At the PBEsol ΔSCF on r2SCAN+rVV10 geometries level, a C atom (in C6H18N3Ti; bonded to 3 H and N; one of 6 alike) of the adsorbed product of the step Ti(NMe2)4 → Ti(NMe2)3* + NMe2* on pristine W(110) (adsorbate coverage of 0.88 per nm²) (remark: its lab check passed, but had no case like this; the product may have lower forms) shows a core-level C 1s binding energy (from the Fermi level, calibrated to one measured line) of 285.21 eV. According to PBEsol ΔSCF on r2SCAN+rVV10 geometries, a C atom (in C4CrO4; bonded to O and Cr, and to 2 Ru of the surface) of reacted Cr(CO)6 (split into C4CrO4 (on Ru) and 2 × CO (on Ru)) on bare Ru(0001) (coverage 0.99 per nm²) (remark: its lab check passed, but had no case like this; other products may be lower) has a core-level C 1s binding energy (from the Fermi level, calibrated to one measured line) of 285.05 eV. According to PBEsol ΔSCF on r2SCAN+rVV10 geometries, a C atom (bonded to 3 H and Al, and to Mg of the surface) of intact adsorbed AlMe3 on clean MgO(100) slab (adsorbate coverage of 0.71 per nm²) (remark: its lab check passed, but had no case like this) has a core-level C 1s binding energy (from the vacuum level of the adsorbate-free surface, calibrated to one measured line) of 287.85 eV. According to PBEsol ΔSCF on r2SCAN+rVV10 geometries, a C atom (bonded to H, 2 C and Co; one of 5 alike) of intact adsorbed CoCp(CO)2 on pristine Rh(111) (adsorbate coverage of 1.01 per nm²) (remark: its lab check passed, but had no case like this; at best metastable, as a reacted form is lower) has a core-level C 1s binding energy (from the Fermi level, calibrated to one measured line) of 284.20 eV. According to HSE06 ΔSCF on r2SCAN+rVV10 geometries, a C atom (in C7H6O; bonded to H, O and C, and to C of the surface) of reacted benzaldehyde (turned into C8H9O (with CH3 from the slab, on Si)) on α-cristobalite SiO2(101) surface with 2.4 OSi(CH3)3 and 2.4 OH groups per nm² (adsorbate coverage of 0.61 per nm²) (remark: its lab check passed, but had no case like this; one of several forms of this termination; other products may be lower) has a core-level C 1s binding energy (from the vacuum level of the adsorbate-free surface, calibrated to one measured line) of 291.40 eV. At the RPBE ΔSCF on r2SCAN+rVV10 geometries level, a C atom (in C6H6N; bonded to H and 2 C, and to 2 Mo of the surface; one of 2 alike) of the adsorbed product of the step aniline → NHPh* + H* (aniline dissociates at a bond to H) on pristine Mo(110) (adsorbate coverage of 0.89 per nm²) (remark: its lab check passed, but had no case like this; the product may have lower forms) shows a core-level C 1s binding energy (from the Fermi level, calibrated to one measured line) of 284.58 eV. At the PBEsol ΔSCF on r2SCAN+rVV10 geometries level, a C atom (bonded to H, O and 2 C) of intact adsorbed iPrOH on amorphous HfO2 with 6.7 OH per nm² (coverage 0.84 per nm²) (remark: its lab check passed, but had no case like this; one small patch, and a learned potential made the glass) shows a core-level C 1s binding energy (from the vacuum level of the adsorbate-free surface, calibrated to one measured line) of 291.29 eV. At the RPBE ΔSCF on r2SCAN+rVV10 geometries level, a C atom (bonded to H, O and C, and to Ti of the surface) of intact adsorbed benzaldehyde on bare TiN(100) (coverage 0.86 per nm²) (remark: its lab check passed, but had no case like this) shows a core-level C 1s binding energy (from the Fermi level, calibrated to one measured line) of 285.22 eV. At the r2SCAN ΔSCF on r2SCAN+rVV10 geometries level, a C atom (bonded to 3 H and N; one of 8 alike) of intact adsorbed Ti(NMe2)4 on bare Si(100) p(2×2) surface with tilted dimers (adsorbate coverage of 0.85 per nm²) (remark: its lab check passed, but had no case like this; partly dissociated, with a bond stretched by over 18%) shows a core-level C 1s binding energy (from the vacuum level of the adsorbate-free surface, calibrated to one measured line) of 290.70 eV. According to RPBE ΔSCF on r2SCAN+rVV10 geometries, a C atom (bonded to H and 2 C; C-C 1.39 to 1.40 Å; one of 2 alike) of gaseous trimethoxy(phenyl)silane (SiPh(OMe)3) (free molecule) has a core-level C 1s binding energy (from the vacuum level, calibrated to one measured line) of 289.95 eV and a core-level C 1s binding-energy shift (relative to C bonded to 4 H in gaseous CH4) of -0.89 eV. At the r2SCAN ΔSCF on r2SCAN+rVV10 geometries level, a C atom (bonded to H and 2 C, and to Ni of the surface) of intact adsorbed hexafluoroacetylacetone (enol) on bare NiSi(010), in the setting Pnma, whose b is the shortest axis (coverage 0.89 per nm²) (remark: its lab check passed, but had no case like this; the thin slab distorts; the surface is metastable, as it has a lower form) shows a core-level C 1s binding energy (from the Fermi level, calibrated to one measured line) of 284.68 eV. At the RPBE ΔSCF on r2SCAN+rVV10 geometries level, a C atom (bonded to 3 H and N; one of 4 alike) of intact adsorbed SiMe2(NMe2)2 on clean cubic TaN(100) in a distorted geometry (adsorbate coverage of 0.65 per nm²) (remark: its lab check passed, but had no case like this; the thin slab distorts; the surface is metastable, as it has a lower form; partly dissociated, with a bond stretched by over 18%; the slab is probably too thin, so it may be 0.4 eV off; the hole is probably overscreened in this small cell) shows a core-level C 1s binding energy (from the Fermi level, calibrated to one measured line) of 286.22 eV.